First-principles data

Crystal; Space group; Case; Functional; Remark; Result
a-InGaZnO₄ model prepared by cooling at 3 K/ps; -; "O atom (bonded to 3 In and 1 Zn; 3.37 Å from the defect) at an O vacancy holding two H (charge 0; as two H on metals; the missing O was bonded to 2 In and 1 Ga; nearest metals Ga at 1.9 Å, In at 2.0 Å, In at 2.5 Å, Zn at 3.1 Å and Ga at 3.4 Å)"; DFT-r2SCAN; "not checked against measurements; a learned potential made the glass; with the core hole its sign may differ"; "O 1s binding energy shift in the initial-state approximation, relative to the O mean in the pristine film 0.26 eV; initial-state O 1s core-level shift (CLS) from the same atom's binding energy in the pristine structure 0.10 eV"
formation of 2 CCC* from open-chain C6* on the Ir(111) slab; -; chain-C6: a chain of bare carbon atoms; optB88-vdW//rev-vdW-DF2; not checked against measurements; energy of reaction with all species adsorbed separately 1.04 eV
zinc-blende BP; F-43m; Sb on B's site, charge +2, no free-carrier scattering, 1e20 defects/cm³; r²SCAN + T-matrix and Boltzmann transport; this method missed its lab check on dopants that give free carriers; "lattice thermal conductivity at 300 K with defect scattering from the mass difference only 136 W m-1 K-1; lattice thermal conductivity at 300 K with defect scattering from force-constant changes only 280 W m-1 K-1"
interstitial O in amorphous Ga-Zn oxide (Ga:Zn = 5:1); -; at a site where it rests at charge 0 as a peroxide ion, with O bonded to Ga at 1.82 Å, and O bonded to Zn at 1.92 Å, Ga at 1.92 Å; HISS; "a learned potential made the glass; not checked against measurements, and a related check on crystals missed; a single hole may be bound too weakly; one site in one model"; U_eff -0.67 eV
single P_Rh defect on a site 0.7 Å under the stepped (211) surface of Rh; -; -; rev-vdW-DF2; this method missed its lab check on pure metals; "ΔE_sub (P from PH₃(g) − 3/2 H₂(g), Rh to Rh(s)) -1.94 eV; E_seg (vs. equivalent site 4.5 Å deep, negative when this site is preferred) -1.57 eV"
O vacancy near the interface of Hf₀.₅Zr₀.₅O₂/SiO₂ on the Si(001) substrate; -; a-SiO₂ on the top Si(001) face, 2.2 Å into the SiO₂ from interface 1, site coordination 2 Si; HISS; "one site in one model; not converged with the cell's size; the same calculation in HSE06 missed its lab check"; effective electron correlation energy, U_eff, of the defect in charge state +1 -0.04 eV
H interstitial in 5:1:6 (In:Ga:Zn) amorphous In-Ga-Zn oxide; -; 162-atom model no. 6; DFT-r2SCAN; "a learned potential made the glass; not checked against measurements"; "average energy across every O site relative to the most stable form found, +1 charge state 0.53 eV; SD of the energy over all O sites, q = +1 0.30 eV"
TiN(100) (clean surface); -; "reaction [C4H9S]* + WF6 → F* + [C4H9S]WF5 at a full inhibitor layer of butanethiol (bound by BuSH → C4H9S* + ½ H2; 5.6 per nm²), less one molecule per cell,, simulation cell cross-section 1.78 nm²"; r²SCAN+rVV10; "not checked against measurements; other bonds change too; the reference layer relaxed to a lower form"; reaction energy from the separated reactants to the separated products 0.45 eV
perovskite SrTiO₃ with 1 Sr replaced by La and 1 Ti by Al in a supercell of 4 formula units; -; lowest-energy configuration found, (001) film under -2% biaxial strain, space group P2; DFT-PBEsol; "not checked against measurements; for one orientation of the dopants"; "minimum Γ-point optical phonon wavenumber (20-atom cell, without LO/TO splitting) 71 cm-1; highest Γ-point optical phonon frequency (20-atom cell, without LO-TO splitting) 824 cm-1"
beta-Si₃N₄; -; N-site As (As_{N}), charge -1, spin 1/2, on the N site with 3 Si at a mean 1.74 Å, about C1 symmetry, nucleus: Si with 3 N at 1.75 to 1.77 Å, 1 As at 2.25 Å and 1 Si at 2.44 Å, with the most spin; PBEsol on HSE06 geometries; "this charge is never the stable one; the isotropic part lacks core polarization"; "²⁹Si isotropic hyperfine coupling constant -279 MHz; A_dip(²⁹Si) (A∥ = A_iso + 2A_dip) -31.7 MHz"
Ru; P6₃/mmc; isolated 0.7 nm thick (101̄0) slab, atomic layers: 6, termination: Ru on both faces, cut 0.78 Å above the adjacent layer, top-face adsorbate: ordered F, 8.7 at./nm²; DFT-r2SCAN; "magnetic here, unlike the bulk, perhaps spuriously; functionals differ widely on its moments"; Fermi-level DOS normalized per conductor atom 1.05 states/(eV atom)
surface-bound N₂ on aluminum-terminated θ-CuAl₂(001); -; -; rev-vdW-DF2; "this method missed its lab check; the surface itself rearranges"; "adsorption energy E_ads (negative = bound) -0.45 eV; ΔE_f [NH₃(g)/H₂(g) reference] 1.24 eV"
Ti₃O₅; C2/m; -; rev-vdW-DF2; -; "phonon cutoff frequency ν_max, excluding LO–TO splitting 676 cm-1; zero-point energy 0.068 eV/atom; molar vibrational entropy at 298 K (per mole of formula units) 134.3 J/(mol K)"
the reaction CH3CO* → CH3* + CO* on Mo(321); -; -; RPBE//rev-vdW-DF2; not checked against measurements; energy of reaction with all species adsorbed separately -0.38 eV
polar orthorhombic (Pca21) Hf₀.₅Zr₀.₅O₂ with Mg on 3.12% of the cation sites and compensating vacancies on 1.56% of the O sites; -; zero stress, single Zr₁₆Hf₁₅MgO₆₃ SQS, single domain, axis 1 ∥ long axis, axis 3 ∥ P (fluorite reference); r²SCAN+rVV10; not checked against measurements; "piezoelectric coefficient e33 -1.34 C/m²; piezoelectric coefficient e31 -1.42 C/m²; piezoelectric coefficient e32 -1.59 C/m²; piezoelectric coefficient e15 -0.22 C/m²; piezoelectric coefficient e24 0.68 C/m²"
monoclinic HfO₂; P2₁/c; O-site Si (Si_{O}), at the 4e position, surrounded by 3 hafnium and 1 oxygen atoms averaging 2.19 Å away; r²SCAN with HSE06 band edges; "the host's gap may be too narrow; the carriers probably lie mostly on the host's atoms"; "(2-/0) defect level above the top of the valence band 4.65 eV; (2-/0) defect level below the bottom of the conduction band 1.03 eV"